First-principles data

Cu (Fm-3m) by MS2 => mean density of states in a window of roughly ±0.2 eV centred on EF 0.291 states/eV per atom, mean Fermi velocity ⟨vF⟩ 11.06 10⁵ m/s
Heusler ZrNi2In by PBEsol => cell volume per atom 15 Å³ per atom